Crystal; Space group; System; Functional; Remark; Result
homogeneous gas-phase protolytic reaction between W(CH3)6 and HCl producing W(CH3)5Cl and CH4; -; -; ωB97M-V//ωB97X-D3(BJ); this method missed its lab check on activation energies; activation enthalpy at 298 K (from separated reactants, singlet path) 29.5 kJ/mol
GaP; F-43m; interstitial Li at the coherent twin boundary on (111), a rotation twin, charge +1; PBEsol on rescaled r2SCAN geometries (VASP); "not checked against measurements; a relaxation didn't converge; uncertain by about 0.005 eV from the potential step across the fault"; segregation energy (on the lowest site in the fault, negative if bound, from the side of the polar fault on which the guest's energy is lower) -0.012 eV
H-covered Si(111); -; reaction Cl(g) + H* → HCl(g) (abstraction by a radical) at a surface Si atom, 1.15 nm² cell; transition-state theory on HSE06-D3(BJ)//r2SCAN+rVV10 with a ωB97M-V cluster correction; "r2SCAN+rVV10 missed its lab check on barriers; a lower path may exist; a state is metallic, and so sensitive to the k-mesh; its electronic state is in doubt; other bonds change too; the surface has already gained unpaired spins"; "log10 of the rate constant of crossing the barrier in s⁻¹ (from the adsorbed state, 400 °C) 6.3; log10 of the rate constant of crossing the barrier in s⁻¹ (from the adsorbed state, 600 °C) 8.0; log10 of the rate constant of crossing the barrier in s⁻¹ (from the adsorbed state, 800 °C) 9.1; log10 of the rate constant of crossing the barrier in s⁻¹ (from the adsorbed state, 1000 °C) 9.8"
partially F-terminated AlN(0001) (three F to every four top Al atoms); -; C atom (bonded to 3 H and Si) of intact adsorbed SiMe3Cl, coverage 1.00 per nm²; r2SCAN on r2SCAN+rVV10 geometries; "the slab has an unscreened polarization field; at best metastable, as a reacted form is lower; a bond of the surface opens"; "Bader charge of C (ground state) -0.86 e; Bader charge of C (with the core hole, counting its charge) -1.44 e; adsorbate's gain of Bader electrons with the core hole (which overstates the charge transfer) 0.13"
Ti(N(CH3)2)3Cp adsorbed on N/Ti-terminated TiN(100); -; -; detailed balance with unit sticking on optB88-vdW//rev-vdW-DF2; the same calculation in rev-vdW-DF2 missed its lab check on binding energies; "log10 of the desorption rate constant in s⁻¹ (200 °C) 8.2; log10 of the desorption rate constant in s⁻¹ (300 °C) 10.6; log10 of the desorption rate constant in s⁻¹ (400 °C) 12.2"
amorphous Ga-Zn-O with Ga:Zn = 2:1; -; 48 Ga atoms, defect-free, quenched sample 3; r²SCAN; "such values missed their lab check; a learned potential made the glass"; "mean size of the quadrupole coupling C_Q of ⁷¹Ga (over all) 15.0 MHz; mean size of the quadrupole coupling C_Q of ⁷¹Ga (over the 37 bonded to 4 O) 14.9 MHz; mean size of the quadrupole coupling C_Q of ⁷¹Ga (over the 11 bonded to 5 O) 15.0 MHz"
a-In–Ga–Zn–O with cation ratio In:Ga:Zn = 4:1:1; -; "O atom (bonded to 3 In and 1 Zn; 3.33 Å from the defect) at an O vacancy with one H 3.5 Å away (charge -1; as H on metal; the missing O was bonded to 2 In and 1 Ga; the metals nearest to the vacant site are In at 1.7 Å, In at 1.8 Å, In at 2.1 Å, In at 3.0 Å and In at 3.6 Å)"; HSE06 on r2SCAN geometries; "such values missed their lab check; a learned potential made the glass; it may ionize in a larger cell; metals trap two of the electrons, and in HSE06 such forms are almost never as stable as charge +1"; quadrupole coupling C_Q of ¹⁷O 3.39 MHz
hydroxylated (001)-oriented monoclinic HfO2 surface with 7.6 × 10¹⁴ bridging OH/cm²; -; "band of the Hf-O stretch of O bonded to three Hf (mixed with the antisymmetric Hf-O stretch of OH bonded to two Hf; antisymmetric Hf-O stretch of O bonded to three Hf; the higher in wavenumber of 2 such; one mode per cell) at the reacting site after the step O-H* + O-HfCl3* → (O)2HfCl2* + HCl (earlier: HfCl4 binds at O-H and loses Cl as HCl; one surface proton had also moved), 1.1 nm² cell"; PBEsol; the product may have lower forms; mean length of the stretching bonds 2.092 Å
parallel heterobilayer of MgCl2 on HfS2 with AbC BcA stacking; -; sites lettered from the bottom, anions in capitals, strained to a common lattice; rev-vdW-DF2 with spin-orbit coupling; not checked against measurements; "valence band maximum relative to the vacuum above (at Γ) -6.387 eV; share of the valence band maximum on layer 1 from the bottom 100 %; share of the valence band maximum on layer 2 from the bottom 0.00 %; conduction band minimum relative to the vacuum above (at M) -5.271 eV; share of the conduction band minimum on layer 1 from the bottom 100 %; share of the conduction band minimum on layer 2 from the bottom 0.00 %"
single S adatom on the W(110) surface; -; -; r2SCAN+rVV10; -; "distance to the nearest W atom (at the easiest hop's saddle) 2.34 Å; height above the clean surface's outermost atom (at the easiest hop's saddle) 1.90 Å; Bader charge (at the easiest hop's saddle) -0.82 e; magnitude of its Hirshfeld spin moment (at the easiest hop's saddle) 0.00 μB"
α-cristobalite SiO2(101) with 4.9 single silanols per nm²; -; band of the torsion of OH bonded to Si (2 modes per cell) at the reacting site before the step Zr-O-H* + HfCl4 → Zr-O-HfCl3* + HCl (earlier: ZrCl4 binds at O-H and loses Cl as HCl, then H2O replaces the grafted group's Cl with OH, releasing HCl (three times)), 1.6 nm² cell; PBEsol; "not checked against measurements; rough, from few k-points"; infrared intensity (per cell, summed over both in-plane directions) 230 km/mol
O interstitial near the SiO2/Si(001) interface (model 2); -; 5.7 Å into the amorphous SiO2 from interface 2, bonded to 1 O + 1 Si at charge 0, bonded to 2 Si at charge -2; r²SCAN; "one site in one model; the same calculation in HSE06 missed its lab check"; transition level above valence band of Si (0/-2) 0.27 eV
the aqueous cleavage of the Ge-O bond of Ge(OH)3-OSiH3 (a cluster model of SiGe's oxide) by HF; -; 1 further explicit water, etchant at 1 mol/L, associative path; ωB97M-V/SMD//B3LYP-D4; "this method missed its lab check; a structure keeps a stray imaginary mode"; electronic energy of the first intermediate relative to the separated reactants (adduct) -51.8 kJ/mol
γ-InSe:Si (R3m) with 2% of In replaced by Si (3.4 × 10^20 cm^-3); -; bulk layered crystal, periodic array of neutral dopants, site beside 3 Se and 1 In (in its layer's lower half, along z), at the undoped r2SCAN+rVV10 lattice, site symmetry 3m, no spin-orbit coupling; r2SCAN on r2SCAN+rVV10 geometries; "the same calculation in HSE06 missed its lab check; another form is close in energy, and other methods may prefer it"; "optical effective mass along c (undoped host with as many electrons in rigid bands) 0.295 m_e; optical effective mass perpendicular to c (undoped host with as many electrons in rigid bands) 0.325 m_e"
clean β-Si3N4(0001) surface; -; "surface N atom (bonded to 2 Si, and to C of the adsorbate; 0.4 Å below the adsorbate-free surface's top heavy atom) beside intact adsorbed CO2, coverage 0.67 per nm²"; PBEsol ΔSCF on r2SCAN+rVV10 geometries; "its lab check passed, but had no case like this; the surface is metastable, as it has a lower form"; "core-level N 1s binding energy (from the vacuum level of the adsorbate-free surface, calibrated to one measured line) 404.73 eV; core-level N 1s binding-energy shift (relative to the substrate's own line) 1.92 eV"
amorphous In-Zn-O with In:Zn = 5:1; -; "In atom (bonded to 6 O; 3.53 Å from the defect) at interstitial H (charge -1; as a hydroxyl; nearest metals In at 2.6 Å, In at 3.0 Å, In at 3.0 Å, In at 3.3 Å and In at 3.3 Å)"; r²SCAN; "such values missed their lab check, which had only other elements; a learned potential made the glass; the structure isn't a minimum in HSE06; it may ionize in a larger cell; metals trap two of the electrons, and in HSE06 such forms are almost never as stable as charge +1; includes a lasting rearrangement of the glass"; "quadrupole coupling C_Q of ¹¹⁵In -176 MHz; field-gradient asymmetry η 0.60"
a-In–Ga–Zn–O with cation ratio In:Ga:Zn = 1:3:2; -; "O atom (neighbours Ga at 1.85 Å (which has 4 O), Ga at 1.90 Å (3 O), In at 2.16 Å (5 O), Zn at 2.40 Å (5 O); 3.81 Å from the defect) at an O vacancy holding one H (charge 0; as H on metal; the missing O was bonded to 2 Ga and 1 Zn; nearest metals Ga at 2.0 Å, Zn at 2.0 Å, Ga at 2.1 Å, Ga at 3.4 Å and Zn at 3.9 Å)"; HSE06 on r2SCAN geometries; "a learned potential made the glass; this form is never the stable one in HSE06"; "net s spin on the atom (in its PAW sphere) 0.007 electrons; net p spin on the atom (in its PAW sphere) 0.045 electrons"
wurtzite GaN with Be on 12.5% of the cation sites and Ge on 12.5% of the cation sites; -; stress-free, one quasi-random Ga36Be6Ge6N48 cell, single domain; HSE06; the same calculation in r2SCAN+rVV10 missed its lab check; "piezoelectric constant d33 2.0 pm/V; piezoelectric constant d31 -1.1 pm/V; piezoelectric constant d15 -2.3 pm/V; piezoelectric constant d33,f of a clamped film (along c) 1.52 pm/V"
amorphous Ga-Zn-O with Ga:Zn = 5:1; -; "O atom (bonded to 3 Ga; 2.37 Å from the defect) at interstitial H (charge -1; as H on metal; nearest metals Ga at 1.5 Å, Ga at 2.4 Å, Ga at 2.6 Å, Ga at 3.0 Å and Ga at 3.1 Å)"; LAK on r2SCAN geometries; "such values missed their lab check; a learned potential made the glass; usually not the lowest form at this charge"; quadrupole coupling C_Q of ¹⁷O 5.76 MHz
clean GaN(10-10); -; "C atom (bonded to H, 2 C and Mg; one of 4 alike) of intact adsorbed MgCp2, coverage 1.01 per nm²"; r2SCAN on r2SCAN+rVV10 geometries; partly dissociated, with a bond stretched by over 18%; "Bader charge of C (ground state) -0.24 e; Bader charge of C (with the core hole, counting its charge) -1.32 e; adsorbate's gain of Bader electrons with the core hole (which overstates the charge transfer) 0.27; range of the initial-state C 1s shifts over the like atoms (highest less lowest) 0.17 eV"
CH3CCHCCH2 on the (101) face of Al/Cu-terminated θ-CuAl2; -; -; rev-vdW-DF2; this method missed its lab check; formation energy (against CH4(g) and H2(g)) 5.23 eV
4H-SiC; -; vacancy on the C sublattice neighboring Al at the Si position (VC–AlSi), 4H polytype, charge -1, Cs symmetry, atom: the defect's Al, with 3 C as neighbours; r²SCAN; the ground state's spin is unsure; "single-atom (Einstein) wavenumber (stiffest axis, with all other atoms held) 444 cm-1; single-atom (Einstein) wavenumber (middle axis, with all other atoms held) 385 cm-1; single-atom (Einstein) wavenumber (softest axis, with all other atoms held) 264 cm-1"
Si; -; Se substitutional (SeSi); DD-RSH-CAM; unreliable, as a larger cell changes the relaxation energy greatly; relaxation energy (electron capture at charge +2) 0.07 eV
V2N; P-31m; Mo solute, rich limits set by the pure elements or spontaneous vacancies, ignoring other compounds; RPBE on r2SCAN geometries; "the same calculation in r2SCAN missed its lab check; this route is in doubt"; "equilibrium activation energy of diffusion by V vacancies, from its most stable site (V-rich) 4.84 eV; equilibrium activation energy of diffusion by V vacancies, from its most stable site (N-rich) 3.57 eV"